{"formula": "(2×1)-reconstructed Ge(100) with one H on every dimer atom after H→F exchange of 3.1 per nm²", "case": "reaction H(surface) + HF(g) → F(surface) + H2(g), 1.28 nm² cell", "xc": "RPBE//r2SCAN+rVV10", "remark": "r2SCAN+rVV10 missed its lab check on metals", "mean ΔE_rxn from zero up to this coverage [eV]": -0.28, "mean reaction energy between 1.6 nm⁻² and this coverage [eV]": -0.27}
{"formula": "initially bare Rh(111), after adsorbing 4.0 S per nm²", "case": "reaction 1/2 S2(g) → S(surface), 0.75 nm² cell", "xc": "RPBE//r2SCAN+rVV10", "remark": "r2SCAN+rVV10 missed its lab check; r2SCAN+rVV10's magnetism here may be an artefact", "mean ΔE_rxn from zero up to this coverage [eV]": -2.52, "mean reaction energy between 1.3 nm⁻² and this coverage [eV]": -2.47}